Simulation summary

When a 2D slab of SnSeTe is calculated with PBE+D3(BJ), the formation energy is -0.09 eV/atom.

When ZrVRe in Imma is calculated with BLYP, the formation energy is -0.40 eV/atom.

We ran SevenNet-l3i5 (machine-learned potential) on Li2VS2 in Fmm2 and found that its formation energy is -0.94 eV/atom.

When LaGdPt2Bi2 in P-4m2 (1 + 1 superlattice) is calculated with PET-OMat-S (machine-learned potential), the formation energy is -0.99 eV/atom.

We ran PBEsol on ZrHfCN in P4/mmm and found that its formation energy is -1.50 eV/atom.

We ran PBE on C15 HfFe2 in Fd-3m and found that its formation energy is -0.35 eV/atom.

When WVN2 in Pmma is calculated with PET-OMat-S (machine-learned potential), the formation energy is -0.69 eV/atom.

We ran PBEsol on Co2NiPdSi3Ge in Pm (1 + 1 superlattice) (remark: doubtful: it includes the strain energy of another functional's geometry) and found that its formation energy is -0.52 eV/atom.

We ran PBEsol on ordered Ta0.5Nb0.5SiC2 in P3m1 (1 + 1 superlattice) and found that its formation energy is 0.11 eV/atom.

When ordered HfSn0.5Si0.5O4 in P-1 (1 + 1 superlattice) is calculated with PBE, the formation energy is -2.66 eV/atom.

We ran PET-OMat-S (machine-learned potential) on FeCoB2 in Pbcm (2 + 2 superlattice) (remark: not the ground state) and found that its formation energy is -0.36 eV/atom.

When ordered Mg0.5Cd0.5SiAs2 in I-4 is calculated with PBEsol, the formation energy is -0.19 eV/atom.